DFT results

| crystal | symmetry | case | theory | remark | result | expt. |
|---|---|---|---|---|---|---|
| Ga3N4Y | Pmm2, no. 25 | on the lattice of InGa3N4 | SevenNet-0 (machine-learned potential) | - | lowest zone-centre optic mode frequency (negative when imaginary) 96.04 1/cm | - |
| CuGe2La2Pd | P-6m2, no. 187 | at 3 GPa | hybrid DFT (HSE06) | - | cell volume per atom 22.0 Å³/atom | - |
| SAt | P-1 | - | rVV10 | without LO-TO splitting | maximum zone-center phonon frequency (no LO-TO splitting) 412 1/cm | - |
| Al2S3 | Imm2, no. 44 | - | AFQMC | - | crystal binding energy relative to isolated atoms 4.539 eV atom⁻¹ | Al2S3 (P61): cohesive energy = 4.59 eV per atom (heats of formation) |
| CuPt-ordered AsGa2P | R3m, no. 160 | +0.5% biaxial strain in the (0001) plane | DFT (r2SCAN) | - | cell volume per atom 21.6 Å³/atom | - |
| SrHN | I4mm | - | PBEsol+D3(BJ) | doubtful: it includes the strain energy of another functional's geometry | formation energy -0.85 eV atom⁻¹ | - |
| CN2Ti2V | Cm, no. 8 | - | DFT (r2SCAN) | doubtful | cell volume per atom 9.6 Å³/atom | - |
| GaB3Sb3As | Pmm2 | - | vdW-DF3-opt1 | - | cell volume per atom 19.2 Å³/atom | - |